rSCAN run on Ga6N4PAs (P3m1) finished: theoretical band gap = 0.00 eV
HSE06+D3(BJ) run on PtMoSe3Te (Cm) finished: theoretical band gap = 0.00 eV
B1WC run on CdSnSe2 (P3m1), fixed PbCdSe2 cell finished: theoretical band gap = 1.06 eV
HSE run on ZnRu3Hf4 (P4/mmm), under 6 GPa pressure finished: theoretical band gap = 0.00 eV
HSE run on Cu2Sr2O5 (Pbam), -2.4% [100] uniaxial strain (remark: doubtful) finished: theoretical band gap = 0.40 eV
HISS run on Cu4Ni3Ru (Cmm2) finished: theoretical band gap = 0.00 eV
HISS run on NiCuO2 (I4122), (100) plane strained biaxially by +3%, remaining dimensions unchanged finished: theoretical band gap = 0.00 eV; vs experiment: NiCuO2 (phase not stated): band gap 2.4 eV (sol-gel film, grain size 115 nm)
HSE run on wurtzite-derived BeSiN2 finished: theoretical band gap = 6.51 eV
SCAN+rVV10 run on La3RuGa (Fmmm), +4.5% shear strain between [001] and [100] finished: theoretical band gap = 0.00 eV
HSE run on CuMn4Hf5 (P4/mmm), ε = +2.4% along [110], all other strain components zero finished: theoretical band gap = 0.00 eV
HSE run on ZnPt5Fe2 (I4/mmm) finished: theoretical band gap = 0.00 eV
WC run on NiCoRuSi6 (Imm2) finished: theoretical band gap = 0.00 eV
LMBJ run on Al10MgO16 (R3m), +0.8% [1-100] uniaxial strain finished: theoretical band gap = 6.73 eV
DD-r²SCANH run on C12H14N4O6Hg (P-1), fixed C12H14N4O6Zn cell finished: theoretical band gap = 5.37 eV
HISS run on Bi3S4 (R-3m), biaxial ε_∥ = -1.6%, (0001) plane finished: theoretical band gap = 0.00 eV
r²SCAN run on Ga3RuY3Ge2 (P-62m) finished: theoretical band gap = 0.00 eV